Within r²SCAN, the recoil ejection of W from the surface of pristine W(110) after an uptake of 4.7 H atoms nm⁻² (W launched straight out along the surface normal, 10×W-W + 2×W-H bonds, 1.11 Å under the highest atom, A = 0.85 nm², T = 0 K) is found to have a mean length of its W–W bonds with the surface prior to the kick of 2.90 Å, a mean tungsten-hydrogen bond length to the surface before the kick of 1.96 Å, a Bader charge on the kicked W atom before the kick of 0.22 e, a mean partial charge from Bader analysis on the hydrogen attached to it before momentum transfer of -0.43 e and a mean partial charge from Bader analysis on the tungsten attached to it before momentum transfer of 0.08 e.